{"compound": "monoclinic Nb2TaK3B6O18", "space_group": "Pc", "method": "r2SCAN meta-GGA", "r2SCAN-calculated ε_inf": 3.16}
{"compound": "trigonal WBSe3", "space_group": "P3m1", "method": "r2SCAN meta-GGA", "r2SCAN-calculated ε_inf": 9.80}
{"compound": "orthorhombic NiCaO3", "space_group": "Cmcm", "method": "r2SCAN meta-GGA", "r2SCAN-calculated ε_inf": 10.78}
{"compound": "trigonal Al3GaN4", "space_group": "P3m1", "method": "r2SCAN meta-GGA", "r2SCAN-calculated ε_inf": 4.46}
{"compound": "orthorhombic Al2ZnGeN4", "space_group": "Pmn21", "method": "r2SCAN meta-GGA", "r2SCAN-calculated ε_inf": 4.78}
{"compound": "rhombohedral Ga2In6SeS7", "space_group": "R3m", "method": "r2SCAN meta-GGA", "r2SCAN-calculated ε_inf": 6.29}
{"compound": "monoclinic TlK2P7", "space_group": "Cc", "method": "r2SCAN meta-GGA", "r2SCAN-calculated ε_inf": 5.98}
{"compound": "Cs2RbGaOS2", "space_group": "P21/c", "method": "r2SCAN meta-GGA", "r2SCAN-calculated ε_inf": 3.31}
{"compound": "Na2W2O7", "space_group": "Pnma", "method": "r2SCAN meta-GGA", "r2SCAN-calculated ε_inf": 4.31}
{"compound": "tetragonal Al2BeGeN4", "space_group": "I-4", "method": "r2SCAN meta-GGA", "r2SCAN-calculated ε_inf": 4.56}
{"compound": "monoclinic TlKSe", "space_group": "P21/m", "method": "r2SCAN meta-GGA", "r2SCAN-calculated ε_inf": 5.59}
{"compound": "orthorhombic PaO2Br", "space_group": "Cmcm", "method": "r2SCAN meta-GGA", "r2SCAN-calculated ε_inf": 4.33}
{"compound": "tetragonal HgLiAsS4", "space_group": "I-4", "method": "r2SCAN meta-GGA", "r2SCAN-calculated ε_inf": 6.14}
{"compound": "RbNbO3", "space_group": "Cc", "method": "r2SCAN meta-GGA", "r2SCAN-calculated ε_inf": 4.39}
{"compound": "tetragonal SiTe2", "space_group": "I-42d", "method": "r2SCAN meta-GGA", "r2SCAN-calculated ε_inf": 7.63}
{"compound": "trigonal AlBeAsTe", "space_group": "P3m1", "method": "r2SCAN meta-GGA", "r2SCAN-calculated ε_inf": 7.60}